Task: estimate the rev-vdW-DF2 result for Al/1H-NbS2 free-standing monolayer with one S2 double vacancy, both S atoms of a column removed (one Al atom) (transition-state structure for through-plane migration across the sheet).
Answer: sheet deformation energy 2.19 eV

Task: estimate the r2SCAN+rVV10 result for In/h-BN free-standing monolayer with a pentagon-heptagon grain boundary, tilt angle 21.8°, homoelemental B-B bonds (one In atom) (transition-state structure for through-plane migration across the sheet).
Answer: sheet deformation energy 7.93 eV

Q: What does r2SCAN+rVV10 give for one Hf atom on defect-free freestanding single-layer 1T-PtSe2 (transition-state structure for through-plane migration across the sheet)?
A: The sheet deformation energy is 5.66 eV.

Q: What does r2SCAN+rVV10 give for single Ca atom on unsupported 1H-phase MoS2 monolayer with a Mo vacancy and three of the S atoms bonded to it also missing, cut from the upper face (transition-state structure for through-plane migration across the sheet)?
A: The sheet deformation energy is 1.96 eV.